{"compound": "tetragonal Zn₃Cu₂Nb(1 1 0)", "space_group": "P4/mmm", "system": "slab thickness = 6.0 Å", "method": "r2SCAN+SOC", "calculated energy band gap [eV]": 0.00}
{"compound": "trigonal FeMgRb₂H₆(112̄0)", "space_group": "P3̄m1", "system": "slab thickness = 6.0 Å", "method": "HSE06", "calculated energy band gap [eV]": 2.27}
{"compound": "In3Ga2As2Sb3", "space_group": "R3m", "system": "(11-20) surface, 6.6 Å film", "method": "HSE06", "calculated energy band gap [eV]": 0.75}
{"compound": "rhombohedral Sn₆Cu₅Co", "space_group": "R3̄", "method": "HSE03", "calculated energy band gap [eV]": 0.00}